densified amorphous SiO2, reaction Si-O + NH3 → Si-NH2 + H-O of one molecule with one Si-O bond, at one 1.61 Å bond picked as typical, with the attacked Si bonded to 4 O, and the leaving O to 2 Si at an angle of 148° to the bond by r2SCAN on r2SCAN+rVV10 geometries (remark: barely checked against measurements; the glass is a bond-switching model; probably about 0.2 eV too low, to judge by coupled cluster on molecules; a higher saddle may lie on the way) → transition-state energy relative to the gas-phase molecule and pristine glass 2.62 eV, reaction barrier measured from the molecule's most stable state beside the bond 2.53 eV